Simulation summary

BEEF-vdW predicts that the (101) surface of AgCu2 (space group I4/mmm) (10.6 Å film) has a work function of 4.59 eV.

HISS+SOC gives a (100)-oriented CdZn4Te5 surface (space group #82) (19.4 Å film) an ionization potential of 5.92 eV.